DFT results

r2SCAN run on ZrTiCN (R3m), substitutional silicon impurity at the carbon site (Si(C)), on 1 of 7 sublattice sites finished: lattice constant a = 3.217 Å, lattice constant c = 15.66 Å, mean distance from the doped site to its 6 nearest neighbours = 2.442 Å, change in volume per atom = 4.048 %
rev-vdW-DF2 run on alpha-PbO, freestanding sheet, N = 2 layers finished: cleavage energy = 0.29 J/m²
HSE06@PBE run on Pb2STe (P3m1), (11-20) face, 4.3-Å-thick slab finished: electron affinity = 3.45 eV
PBEsol+D3(BJ) run on AlLaTe3 (I-4m2), substitutional barium impurity at the lanthanum site (Ba(La)), on 1 of 5 sublattice sites finished: computed gap between filled and empty levels = 0.000 eV
r2SCAN+D4 run on LiO4I (I41/a) finished: computed band gap = 2.17 eV
LDA run on β-Ge3N4 (P63/m) finished: computed band gap = 2.76 eV
WC run on FeAs2 (Pnnm), (010) surface, 15.0 Å film (remark: doubtful: it includes the strain energy of another functional's geometry) finished: surface energy = 1.57 J/m²
SevenNet-0 (machine-learned potential) run on SnGeO4 (Pnc2) finished: energy of mixing from SnO2 and GeO2 in the Pbcn structure = 31.35 meV/atom
LDA run on Ga8CoY2 (P4/mmm) finished: density of states within about 0.4 eV of the Fermi level = 0.331 states/eV per atom
LAK run on GaCaGeH (P3m1), (11-20) face, 8.3-Å-thick slab finished: ionization potential = 4.30 eV
PBEsol run on VIr3 (I4/mmm), neutral Ir vacancy (site 1 of 2), 32-atom cell finished: density of states within about 0.4 eV of the Fermi level = 0.862 states/eV per atom
MACE-MPA-0 (machine-learned potential) run on La2Rh2Cd (P4/mbm) finished: volume = 23.6 Å³ per atom
LDA run on SnInPBr (R3m), neutral phosphorus-site vacancy (V(P)), 28-atom host supercell finished: density of states within about 0.4 eV of the Fermi level = 0.310 states/eV per atom
PBEsol run on MnNa2K4Cl8 (I4/mmm) finished: shear modulus (Hill average) = 8.07 GPa, Young's modulus (Hill average) = 21.18 GPa, highest zone-centre vibration of the computed cell = 207.3 cm⁻¹, largest spin moment on one atom = 4.333 μB, energy of mixing from Na6MnCl8 and K6MnCl8 in the Fm-3m structure = 27.48 meV/atom, Poisson's ratio (Hill average) = 0.312
PBEsol run on Na5Cl3Br2 (C2/m), (1 0 0) face, 9.1-Å-thick slab finished: mean distance to the nearest neighbour = 2.755 Å, distance between the film's outermost nuclei = 8.482 Å, shortest distance between two atoms = 2.668 Å
PBEsol run on GaRu2P (P21), (1 0 0) face, 14.3-Å-thick slab finished: work function = 4.63 eV
LDA run on Hg2ZnTe3 (Imm2), (010) surface, 13.3 Å film finished: computed smallest direct gap = 0.577 eV
LDA run on SnTiSe4 (P2/m), freestanding sheet, number of layers: 1 finished: density of states within about 0.2 eV of the Fermi level = 0.213 states/eV per atom
PBEsol run on CdPb4S4Se (Cm) finished: energy of formation = -0.53 eV per atom
r2SCAN run on Nb2AlC MAX phase (P63/mmc) finished: density of states within about 0.4 eV of the Fermi level = 0.355 states/eV per atom
PW91 run on BaNaP (P-62m), (10-10) face, 20.4-Å-thick slab finished: surface energy = 0.66 J/m²
Stillinger-Weber (force field) run on Cd8SeS3Te4 (P3m1) finished: elastic constant C44 = 24.79 GPa, highest zone-centre vibration of the computed cell = 341.9 cm⁻¹, energy of mixing from Cd2STe and Cd2SeTe in the P3m1 structure = 0.192 meV/atom, Poisson's ratio (Hill average) = 0.275, longitudinal speed of sound in a polycrystal = 3.854 km/s, transverse speed of sound in a polycrystal = 2.148 km/s
r2SCAN run on orthorhombic RuB2, substitutional palladium impurity at the ruthenium site (Pd(Ru)), on 1 of 16 sublattice sites finished: substitution energy = 2.46 eV
PBEsol run on Hf3WO8 (C222) finished: computed band gap = 0.00 eV